First-principles data

Crystal  Space group  Case  Theory  Remark  Result
TaW₂Mo₃  P4/mmm, #123  -  r2SCAN+SOC  -  density of states within about 0.4 eV of the Fermi level 0.448 states/eV per atom
MgZrPtPd  F4̄3m, #216  copper replacing magnesium (Cu(Mg)), 1-in-8 replacement  DFT-HSE06  -  density of states within about 0.4 eV of the Fermi level 0.487 states/eV per atom
VOF₂  P2₁/c, #14  chlorine replacing oxygen (Cl(O)), 1-in-8 replacement  DFT-PBEsol  -  density of states within about 0.4 eV of the Fermi level 0.270 states/eV per atom; spin polarisation near the Fermi level 97.87 %; net spin moment of the cell 9 μB; largest spin moment on one atom 1.307 μB
1T-TaS₂  P3̄m1, #164  -  r2SCAN+SOC  doubtful: the cell's symmetry or starting geometry may have kept it from a lower structure  density of states within about 0.4 eV of the Fermi level 0.463 states/eV per atom
HfRh4Ga3  P4/mmm  neutral Ga vacancy (site 3 of 3), 32-atom cell  HSEsol  -  density of states within about 0.4 eV of the Fermi level 0.221 states/eV per atom
TiV₃O₆  R3, #146  -  OFR2  -  density of states within about 0.4 eV of the Fermi level 0.498 states/eV per atom; spin polarisation near the Fermi level 66.33 %; largest spin moment on one atom 2.075 μB
ScNiSn  P-62m  neutral Sn-on-Sc antisite, 27-atom cell  HSEsol  -  density of states within about 0.4 eV of the Fermi level 0.271 states/eV per atom
D019 Ti₃In  P6₃/mmc, #194  niobium replacing indium (Nb(In)), 1-in-6 replacement  DFT-PBEsol  -  density of states within about 0.4 eV of the Fermi level 1.246 states/eV per atom
La4IrPdTe2  P2/m  neutral La vacancy (next to 1 Ir, 2 Pd and 3 Te), 32-atom cell  DFT-PBEsol  -  density of states within about 0.4 eV of the Fermi level 0.603 states/eV per atom
MnFe3Se4  P-42m  Au substituting for Mn, 1 in 4  DFT-PBEsol  -  density of states within about 0.4 eV of the Fermi level 0.915 states/eV per atom; spin polarisation near the Fermi level -28.89 %; net spin moment of the cell 4.118 μB; largest spin moment on one atom 2.534 μB
Eu₂SO₆  C2/c, #15  -  r2SCAN+SOC  -  density of states within about 0.4 eV of the Fermi level 0.373 states/eV per atom; largest spin moment on one atom 5.890 μB; largest orbital moment on one atom, in size 0.431 μB
W₈Mo  I4/mmm, #139  neutral molybdenum-on-tungsten antisite defect (Mo(W)) (next to 2 Mo and 6 W), calculated in a cell of 27 atoms  DFT-HSE06  -  density of states within about 0.4 eV of the Fermi level 0.385 states/eV per atom
SrIn₆Ga₂  P4/mmm, #123  germanium replacing gallium (Ge(Ga)), 1-in-8 replacement  DFT-HSE06  -  density of states within about 0.4 eV of the Fermi level 0.360 states/eV per atom
ScHf₆N₈  Fm3̄m, #225  -  HISS  doubtful  density of states within about 0.4 eV of the Fermi level 0.140 states/eV per atom
Pt5Se9Te  P1  -  DFT-PBEsol  -  density of states within about 0.4 eV of the Fermi level 0.292 states/eV per atom
La3AlTl3Sn2  Cm  -  optB88-vdW  -  density of states within about 0.4 eV of the Fermi level 0.376 states/eV per atom
NbMoPt₂Al₄  Pmm2, #25  neutral vacancy on the aluminum sublattice (V(Al)) (site 4 of 4), calculated in a cell of 32 atoms  r2SCAN+SOC  -  density of states within about 0.4 eV of the Fermi level 0.613 states/eV per atom
Ti3Co  Cmcm  -  HSEsol  -  density of states within about 0.4 eV of the Fermi level 0.830 states/eV per atom
BaAuO₂  P6₃/mmc, #194  nitrogen replacing oxygen (N(O)), 1-in-16 replacement  DFT-r2SCAN  -  density of states within about 0.4 eV of the Fermi level 1.104 states/eV per atom
TaMo₂WS₈  Imm2, #44  -  DFT (LDA)  -  density of states within about 0.4 eV of the Fermi level 0.254 states/eV per atom
LaAu₄AgGa₂  R3̄m, #166  cadmium replacing silver (Cd(Ag)), 1-in-4 replacement  DFT-HSE06  -  density of states within about 0.4 eV of the Fermi level 0.310 states/eV per atom
AgIn  P6/mmm  -  DFT-PBEsol  -  density of states within about 0.4 eV of the Fermi level 0.357 states/eV per atom
NbAlC  P4/nmm  neutral C vacancy, 48-atom cell  DFT-r2SCAN  -  density of states within about 0.4 eV of the Fermi level 0.437 states/eV per atom
TaNb₃W₄  Pmmm, #47  molybdenum replacing tungsten (Mo(W)) (next to 8 Nb), 12.5% Mo doping  DFT-HSE06  -  density of states within about 0.4 eV of the Fermi level 0.609 states/eV per atom